Simulation summary

- indium monosulfide (InS) (space group Pnnm): HSE06 with spin-orbit coupling where it matters, averaged at 300 K, over all directions HSE06 mean hole effective mass mh* 0.58 m_0
- strontium trisulfide (SrS3) (space group P-42_1m): HSE06 with spin-orbit coupling where it matters, averaged at 300 K, over all directions HSE06 mean hole effective mass mh* 2.40 m_0
- α-cadmium diphosphide: HSE06 with spin-orbit coupling where it matters, averaged at 300 K, over all directions HSE06 mean hole effective mass mh* 0.62 m_0
- Ca3AsBr3 (space group Pm-3m): HSE06 with spin-orbit coupling where it matters, averaged at 300 K, over all directions HSE06 mean hole effective mass mh* 0.53 m_0